A neutral vanadium-site vacancy in VB<sub>3</sub> [C2/m] (24-atom cell) was studied in r2SCAN meta-GGA, where its DOS near E<sub>F</sub> (about ±0.4 eV) equals 0.225 states/eV per atom.
SnGe11 [Pmm2] was studied in TPSS, where its DOS near E<sub>F</sub> (about ±0.4 eV) equals 0.048 states/eV per atom.